formula	space group	method	remark	mean distance from Lu to its 6 nearest neighbours [Å]
Lu2GeSiO7	Cm	r²SCAN	-	2.234
ScLuGeSiO₇	P1, triclinic	r²SCAN	-	2.243
LuAlO₃ (lutetium aluminum oxide)	R3c, rhombohedral	GGA-PBEsol	doubtful	2.249